According to DFT-r2SCAN, EuZrAs2 in R-3m has a number of electrons in occupied 5d states per Eu atom of 1.8, a number of electrons in occupied 4f states per Eu atom of 6.8, an occupied Eu 4f band center relative to the Fermi level of -0.29 eV, a number of electrons in occupied 4d states per Zr atom of 2.8, a number of electrons in occupied 4s states per As atom of 1.5 and an occupied As 4s band center relative to the Fermi level of -10.68 eV.
At the r2SCAN+rVV10 level, Rb2GaAlTe4 in Fddd shows a number of electrons in occupied 4p states per Rb atom of 6.0, a rubidium 4p band centre (filled states only, valence band top at zero) of -11.38 eV, a number of electrons in occupied 4s states per Ga atom of 1.1, a gallium 4s band centre (filled states only, valence band top at zero) of -6.74 eV, a number of electrons in occupied 4p states per Ga atom of 1.9 and a number of electrons in occupied 3p states per Al atom of 1.9.